| Compound | Symmetry | Method | Result | experimental value |
|---|---|---|---|---|
| trigonal GeSiO₄ | P3₁21 | r²SCAN | density 3.50 g/cm³; energy above competing phases 49 meV/atom; cohesive energy 5.66 eV/atom | - |
| koutekite (Cu₅As₂) | - | r²SCAN+rVV10 | density 8.37 g/cm³; energy above competing phases 40 meV/atom; cohesive energy 3.79 eV/atom; states at Fermi level 0.30 per eV per atom | Cu5As2 (koutekite, hexagonal, P63/mmc): density = 8.48 g/cm³ (measured specific gravity) |
| tetragonal Al₄MnZnSe₈ | P-4 | r²SCAN+rVV10 | density 4.22 g/cm³; energy above competing phases 1 meV/atom; cohesive energy 3.96 eV/atom | - |
| tetragonal TiCrSbO₆ | P4₂nm | r²SCAN+U | density 5.47 g/cm³; energy above competing phases 2 meV/atom | - |